Computed values

[DFT (r2SCAN)] tetragonal GaPd3La2Si4 (P-4m2): plasma frequency = 4.58 eV, v_F,rms = 6.65 ×10⁵ m/s, interconnect figure of merit ρλ = 16.4 ×10⁻¹⁶ Ω m², lowest free-carrier plasma energy = 2.47 eV, maximum plasma energy ħω_p = 5.33 eV, ρ × λ (best axis) = 12.3 ×10⁻¹⁶ Ω m²
[DFT (r2SCAN)] tetragonal Cr2VB2 (P4/mbm): plasma frequency = 4.33 eV, v_F,rms = 3.35 ×10⁵ m/s, interconnect figure of merit ρλ = 9.54 ×10⁻¹⁶ Ω m², lowest free-carrier plasma energy = 4.15 eV, maximum plasma energy ħω_p = 4.41 eV, ρ × λ (best axis) = 9.26 ×10⁻¹⁶ Ω m²
[DFT (r2SCAN)] monoclinic AgY4SeS2 (P2/m): plasma frequency = 3.22 eV, v_F,rms = 3.88 ×10⁵ m/s, interconnect figure of merit ρλ = 19.9 ×10⁻¹⁶ Ω m², lowest free-carrier plasma energy = 2.93 eV, maximum plasma energy ħω_p = 3.68 eV, ρ × λ (best axis) = 16.1 ×10⁻¹⁶ Ω m²
[DFT (r2SCAN)] Sc3Pd2Al9 (Immm): plasma frequency = 2.72 eV, v_F,rms = 3.29 ×10⁵ m/s, interconnect figure of merit ρλ = 26.0 ×10⁻¹⁶ Ω m², lowest free-carrier plasma energy = 2.55 eV, maximum plasma energy ħω_p = 2.94 eV, ρ × λ (best axis) = 18.7 ×10⁻¹⁶ Ω m²
[r2SCAN+rVV10] tetragonal Bi5PtBa2 (I4mm): plasma frequency = 3.66 eV, v_F,rms = 6.72 ×10⁵ m/s, interconnect figure of merit ρλ = 26.5 ×10⁻¹⁶ Ω m², lowest free-carrier plasma energy = 3.02 eV, maximum plasma energy ħω_p = 3.94 eV, ρ × λ (best axis) = 23.5 ×10⁻¹⁶ Ω m²
[DFT (r2SCAN)] tetragonal ZnMgSr2 (P4/mmm): plasma frequency = 4.29 eV, v_F,rms = 5.58 ×10⁵ m/s, interconnect figure of merit ρλ = 16.4 ×10⁻¹⁶ Ω m², lowest free-carrier plasma energy = 4.16 eV, maximum plasma energy ħω_p = 4.36 eV, ρ × λ (best axis) = 16.2 ×10⁻¹⁶ Ω m²
[DFT (r2SCAN)] Cu3Au-type SnNi3: plasma frequency = 1.74 eV, v_F,rms = 1.55 ×10⁵ m/s, interconnect figure of merit ρλ = 30.3 ×10⁻¹⁶ Ω m²
[DFT (r2SCAN)] orthorhombic RhSb2 (Pnnm): plasma frequency = 3.35 eV, v_F,rms = 6.49 ×10⁵ m/s, interconnect figure of merit ρλ = 28.9 ×10⁻¹⁶ Ω m², lowest free-carrier plasma energy = 2.40 eV, maximum plasma energy ħω_p = 4.67 eV, ρ × λ (best axis) = 14.7 ×10⁻¹⁶ Ω m²
[DFT (r2SCAN)] Hf5O2N5 (Cm): plasma frequency = 2.87 eV, v_F,rms = 6.63 ×10⁵ m/s, interconnect figure of merit ρλ = 40.4 ×10⁻¹⁶ Ω m², lowest free-carrier plasma energy = 1.58 eV, maximum plasma energy ħω_p = 4.24 eV, ρ × λ (best axis) = 19.2 ×10⁻¹⁶ Ω m²
[DFT (r2SCAN)] hexagonal BaSi2 (P6/mmm): plasma frequency = 5.32 eV, v_F,rms = 6.57 ×10⁵ m/s, interconnect figure of merit ρλ = 12.3 ×10⁻¹⁶ Ω m², lowest free-carrier plasma energy = 2.96 eV, maximum plasma energy ħω_p = 6.16 eV, ρ × λ (best axis) = 9.27 ×10⁻¹⁶ Ω m²
[DFT (r2SCAN)] Gd2Ag (I4/mmm): plasma frequency = 3.61 eV, v_F,rms = 4.44 ×10⁵ m/s, interconnect figure of merit ρλ = 17.9 ×10⁻¹⁶ Ω m², lowest free-carrier plasma energy = 2.59 eV, maximum plasma energy ħω_p = 4.02 eV, ρ × λ (best axis) = 14.8 ×10⁻¹⁶ Ω m²
[DFT (r2SCAN)] orthorhombic Al3Ag2Y3 (Cmcm): plasma frequency = 2.89 eV, v_F,rms = 3.56 ×10⁵ m/s, interconnect figure of merit ρλ = 22.6 ×10⁻¹⁶ Ω m², lowest free-carrier plasma energy = 2.14 eV, maximum plasma energy ħω_p = 3.60 eV, ρ × λ (best axis) = 14.8 ×10⁻¹⁶ Ω m²
[DFT (r2SCAN)] Heusler InPd2Er: plasma frequency = 6.17 eV, v_F,rms = 7.69 ×10⁵ m/s, interconnect figure of merit ρλ = 10.2 ×10⁻¹⁶ Ω m²
[DFT (r2SCAN)] hexagonal Laves phase Os2Zr: plasma frequency = 2.99 eV, v_F,rms = 2.66 ×10⁵ m/s, interconnect figure of merit ρλ = 16.2 ×10⁻¹⁶ Ω m², lowest free-carrier plasma energy = 2.63 eV, maximum plasma energy ħω_p = 3.59 eV, ρ × λ (best axis) = 11.7 ×10⁻¹⁶ Ω m²
[DFT (r2SCAN)] hexagonal Ir3Ca5O12 (P-62m): plasma frequency = 0.97 eV, v_F,rms = 1.84 ×10⁵ m/s, interconnect figure of merit ρλ = 97.7 ×10⁻¹⁶ Ω m², lowest free-carrier plasma energy = 0.05 eV, maximum plasma energy ħω_p = 1.68 eV, ρ × λ (best axis) = 32.7 ×10⁻¹⁶ Ω m²
[DFT (r2SCAN)] hexagonal MnZr6Ge2 (P-62m): plasma frequency = 2.52 eV, v_F,rms = 2.32 ×10⁵ m/s, interconnect figure of merit ρλ = 19.4 ×10⁻¹⁶ Ω m², lowest free-carrier plasma energy = 1.91 eV, maximum plasma energy ħω_p = 3.44 eV, ρ × λ (best axis) = 10.8 ×10⁻¹⁶ Ω m²
[DFT (r2SCAN)] orthorhombic Ga2Ta5Sb (Fmmm): plasma frequency = 2.95 eV, v_F,rms = 3.34 ×10⁵ m/s, interconnect figure of merit ρλ = 20.1 ×10⁻¹⁶ Ω m², lowest free-carrier plasma energy = 2.48 eV, maximum plasma energy ħω_p = 3.55 eV, ρ × λ (best axis) = 14.7 ×10⁻¹⁶ Ω m²
[DFT (r2SCAN)] orthorhombic Al3Ca (Pmmn): plasma frequency = 4.76 eV, v_F,rms = 7.24 ×10⁵ m/s, interconnect figure of merit ρλ = 17.0 ×10⁻¹⁶ Ω m², lowest free-carrier plasma energy = 2.73 eV, maximum plasma energy ħω_p = 5.68 eV, ρ × λ (best axis) = 13.1 ×10⁻¹⁶ Ω m²
[DFT (r2SCAN)] tetragonal CuZrMg2 (P4mm): plasma frequency = 5.17 eV, v_F,rms = 6.29 ×10⁵ m/s, interconnect figure of merit ρλ = 12.1 ×10⁻¹⁶ Ω m², lowest free-carrier plasma energy = 4.27 eV, maximum plasma energy ħω_p = 5.57 eV, ρ × λ (best axis) = 10.8 ×10⁻¹⁶ Ω m²
[DFT (r2SCAN)] tetragonal Ir2MgSc3 (P4/mmm): plasma frequency = 4.02 eV, v_F,rms = 5.85 ×10⁵ m/s, interconnect figure of merit ρλ = 19.0 ×10⁻¹⁶ Ω m², lowest free-carrier plasma energy = 3.67 eV, maximum plasma energy ħω_p = 4.66 eV, ρ × λ (best axis) = 13.5 ×10⁻¹⁶ Ω m²
[DFT (r2SCAN)] monoclinic InZr2Sc8 (C2/m): plasma frequency = 1.71 eV, v_F,rms = 1.49 ×10⁵ m/s, interconnect figure of merit ρλ = 27.1 ×10⁻¹⁶ Ω m², lowest free-carrier plasma energy = 1.59 eV, maximum plasma energy ħω_p = 1.80 eV, ρ × λ (best axis) = 25.0 ×10⁻¹⁶ Ω m²
[DFT (r2SCAN)] orthorhombic Cu5Pd2Si (Pbam): plasma frequency = 5.00 eV, v_F,rms = 6.23 ×10⁵ m/s, interconnect figure of merit ρλ = 12.9 ×10⁻¹⁶ Ω m², lowest free-carrier plasma energy = 4.50 eV, maximum plasma energy ħω_p = 5.74 eV, ρ × λ (best axis) = 10.1 ×10⁻¹⁶ Ω m²
[DFT (r2SCAN)] orthorhombic Zn4RhBa (Pmma): plasma frequency = 3.79 eV, v_F,rms = 4.71 ×10⁵ m/s, interconnect figure of merit ρλ = 17.8 ×10⁻¹⁶ Ω m², lowest free-carrier plasma energy = 2.95 eV, maximum plasma energy ħω_p = 4.38 eV, ρ × λ (best axis) = 14.3 ×10⁻¹⁶ Ω m²
[DFT (r2SCAN)] tetragonal Ru5FeY2B2 (P4/mbm): plasma frequency = 3.21 eV, v_F,rms = 2.74 ×10⁵ m/s, interconnect figure of merit ρλ = 15.5 ×10⁻¹⁶ Ω m², lowest free-carrier plasma energy = 1.94 eV, maximum plasma energy ħω_p = 4.83 eV, ρ × λ (best axis) = 7.97 ×10⁻¹⁶ Ω m²
[DFT (r2SCAN)] rhombohedral InZrHfC (R3m): plasma frequency = 3.81 eV, v_F,rms = 6.76 ×10⁵ m/s, interconnect figure of merit ρλ = 23.3 ×10⁻¹⁶ Ω m², lowest free-carrier plasma energy = 1.40 eV, maximum plasma energy ħω_p = 4.56 eV, ρ × λ (best axis) = 16.3 ×10⁻¹⁶ Ω m²
[DFT (r2SCAN)] Ni3VTe4 (P-43m): plasma frequency = 2.31 eV, v_F,rms = 3.29 ×10⁵ m/s, interconnect figure of merit ρλ = 31.6 ×10⁻¹⁶ Ω m², transport spin polarisation = -19 %
[DFT (r2SCAN)] tetragonal Al6AuEu (P4/mmm): plasma frequency = 3.82 eV, v_F,rms = 6.80 ×10⁵ m/s, interconnect figure of merit ρλ = 24.3 ×10⁻¹⁶ Ω m², lowest free-carrier plasma energy = 3.66 eV, maximum plasma energy ħω_p = 3.90 eV, ρ × λ (best axis) = 23.9 ×10⁻¹⁶ Ω m²
[DFT (r2SCAN)] tetragonal Ir3NiSc4 (I4/mmm): plasma frequency = 3.67 eV, v_F,rms = 4.61 ×10⁵ m/s, interconnect figure of merit ρλ = 18.3 ×10⁻¹⁶ Ω m², lowest free-carrier plasma energy = 3.22 eV, maximum plasma energy ħω_p = 4.43 eV, ρ × λ (best axis) = 14.6 ×10⁻¹⁶ Ω m²
[DFT (r2SCAN)] orthorhombic Mg2YCa2 (Cmmm): plasma frequency = 3.57 eV, v_F,rms = 4.44 ×10⁵ m/s, interconnect figure of merit ρλ = 18.1 ×10⁻¹⁶ Ω m², lowest free-carrier plasma energy = 3.43 eV, maximum plasma energy ħω_p = 3.76 eV, ρ × λ (best axis) = 17.2 ×10⁻¹⁶ Ω m²
[DFT (r2SCAN)] YV2Co2 (I4/mmm): plasma frequency = 4.36 eV, v_F,rms = 3.91 ×10⁵ m/s, interconnect figure of merit ρλ = 10.5 ×10⁻¹⁶ Ω m², lowest free-carrier plasma energy = 4.01 eV, maximum plasma energy ħω_p = 4.52 eV, ρ × λ (best axis) = 9.56 ×10⁻¹⁶ Ω m²
[DFT (r2SCAN)] V6WRe (P4/mmm): plasma frequency = 6.13 eV, v_F,rms = 4.22 ×10⁵ m/s, interconnect figure of merit ρλ = 5.94 ×10⁻¹⁶ Ω m², lowest free-carrier plasma energy = 5.33 eV, maximum plasma energy ħω_p = 6.50 eV, ρ × λ (best axis) = 5.20 ×10⁻¹⁶ Ω m²
[DFT (r2SCAN)] monoclinic InPd (C2/m): plasma frequency = 5.57 eV, v_F,rms = 8.06 ×10⁵ m/s, interconnect figure of merit ρλ = 13.3 ×10⁻¹⁶ Ω m², lowest free-carrier plasma energy = 4.30 eV, maximum plasma energy ħω_p = 6.68 eV, ρ × λ (best axis) = 9.74 ×10⁻¹⁶ Ω m²